crystal; system; method; remark; nuclear quadrupole coupling constant C_Q of ¹⁷O [MHz]
InGaZnO₄ (amorphous, quench rate = 270 K/ps); "O atom (bonded to 2 In and 2 Ga; to 1 In and 2 Ga without the defect; 2.88 Å from the defect) at an O vacancy (charge 0; the missing O was bonded to 2 In and 1 Ga; nearest metals In at 1.0 Å, In at 2.2 Å, Ga at 2.9 Å, Ga at 3.4 Å and Zn at 3.7 Å)"; LAK on r2SCAN geometries; "such values missed their lab check; a learned potential made the glass; the structure isn't a minimum in HSE06"; 1.82